Computed values

1. W(110) coating on Ti-ended Ti3AlC2(0001): r²SCAN+rVV10 W_sep 5.12 J m-2, work of adhesion (limited to the metal's work of cohesion) 5.12 J m-2, θc 72.0 °, equilibrium interfacial distance d0 2.46 angstrom